First-principles data

With HSE, we obtain for the Y_Al–Sc_Al pair in wurtzite AlN [#186] (charge -1, spin 1/2, about C1 symmetry, nucleus: Al with 4 N at 1.83 to 1.91 Å, 3.13 Å from the atom with the most spin) (remark: the isotropic part lacks core polarization) an aluminum-27 A-tensor principal value closest to zero of 18.5 MHz, a ²⁷Al principal hyperfine constant A_ii (middle in magnitude) of 19.0 MHz and an aluminum-27 A-tensor principal value with the largest magnitude of 21.5 MHz. Calculations on the Sc_Si–Al_Si pair in 4H-SiC (4H polytype, charge -1, spin 1/2, on the hexagonal site of Si and the quasi-cubic site of Si, about Cs symmetry, nucleus: Al with 4 C at 1.95 to 1.99 Å, part of the defect, 1.99 Å from the atom with the most spin) with HSE (remark: the isotropic part lacks core polarization) yield an aluminum-27 A-tensor principal value closest to zero of -20.6 MHz, a ²⁷Al principal hyperfine constant A_ii (middle in magnitude) of -27.0 MHz and an aluminum-27 A-tensor principal value with the largest magnitude of -27.1 MHz.